Simulation summary

## Ca$_{2}$LiN$_{2}$Ni (P$\bar{4}$m2)
r²SCAN results
average volume per atom: 14.8 Å³ per atom